[r2SCAN+D3(BJ)] Nb2MoWS6Se2 [No. 1], ε_biax = -3% in the (001) plane, all other strains zero: mean in-plane stress, positive in tension = -5.216 GPa
[DFT (LDA)] MnN [No. 139], +1% isotropic strain within the (001) plane: mean in-plane stress, positive in tension = 5.249 GPa
[DFT-PBEsol] L12-ordered Au3Cu, +1% isotropic strain within the (111) plane: mean in-plane stress, positive in tension = 1.480 GPa
[DFT-PBEsol] Cu3Ag3In2 [No. 166], +3% isotropic strain within the (10-10) plane: mean in-plane stress, positive in tension = 2.693 GPa
[DFT-HSE06] Ni2Ag2In5Bi [No. 156], -3% isotropic strain within the (0001) plane: mean in-plane stress, positive in tension = -2.651 GPa
[DFT-r2SCAN] Cu4AlGa2BS8 [C2], -1.5% biaxial strain in the (001) plane: mean in-plane stress, positive in tension = -2.750 GPa
[DFT-r2SCAN] Sr2CuPd3P4 [No. 115], -1.5% isotropic strain within the (001) plane: mean in-plane stress, positive in tension = -2.316 GPa
[DFT-PBEsol] In8Ge3 [No. 12], +3.6% isotropic strain within the (001) plane: mean in-plane stress, positive in tension = -0.682 GPa